[r²SCAN] Mg₂MoWN₄ (magnesium molybdenum tungsten nitride) (space group C2/m, no. 12): average distance from Mo to its 6 nearest neighbors = 2.130 angstrom, average distance from W to its 6 nearest neighbors = 2.118 angstrom
[r²SCAN] Mg2MoWSe8 (space group P2): average distance from Mo to its 6 nearest neighbors = 2.522 angstrom, average distance from W to its 6 nearest neighbors = 2.512 angstrom
[r2SCAN+D3(BJ)] WMoNbSSe₅ (space group Cm, no. 8): average distance from Mo to its 6 nearest neighbors = 2.534 angstrom, average distance from W to its 6 nearest neighbors = 2.512 angstrom